Crystal	Symmetry	System	Functional	Remark	Principal ¹⁷⁷Hf hyperfine value (smallest in size) [MHz]	Principal ¹⁷⁷Hf hyperfine value (middle in size) [MHz]	Principal ¹⁷⁷Hf hyperfine value (largest in size) [MHz]
baddeleyite-type hafnia	-	substitutional In on the Hf site neighboring an interstitial H atom, charge -1, spin 1/2, about C1 symmetry, nucleus: Hf with 7 O at 2.05 to 2.23 Å, 3.35 Å from the atom with the most spin	HSE06	hardly checked against measurements for such a metal; this charge is never the stable one; the orbital term is left out, and may be large; the isotropic part lacks core polarization	16.2	18.8	19.0
hafnon (hafnium orthosilicate)	-	substitutional Co on the Hf site, charge 0, spin 5/2, about Cs symmetry, nucleus: Hf with 8 O at 2.08 to 2.28 Å, 3.84 Å from the atom with the most spin	HSE06	hardly checked against measurements for such a metal; the isotropic part lacks core polarization	-3.35	-3.41	-3.63
HZO (HfZrO₄)	Pc, no. 7	substitutional Sr on the Hf site neighboring an O vacancy defect, polar orthorhombic phase, Hf and Zr in alternate (001) planes, charge -1, spin 1/2, on the O site with 2 Hf and 1 Zr at a mean 2.11 Å, about C1 symmetry, nucleus: Hf with 6 O at 2.03 to 2.22 Å, 3.59 Å from the atom with the most spin	HSE06	the isotropic part lacks core polarization	58.5	61.4	87.2